Calculated properties

When YNiGa5 (P4/mmm) is calculated with r2SCAN, the number of electrons in occupied 4d states per Y atom is 2.5, the E_F-referenced center of mass of the occupied Y 4d partial DOS is -3.13 eV, the number of electrons in occupied 3d states per Ni atom is 8.8, the E_F-referenced center of mass of the occupied Ni 3d partial DOS is -2.65 eV, the number of electrons in occupied 4s states per Ga atom is 1.1 and the E_F-referenced center of mass of the occupied Ga 4s partial DOS is -6.69 eV.
When hexagonal YGaO3 (P63cm, #185) is calculated with r2SCAN, the number of electrons in occupied 2p states per O atom is 4.9 and the DOS-weighted average of E − E_VBM over occupied O 2p states is -1.69 eV.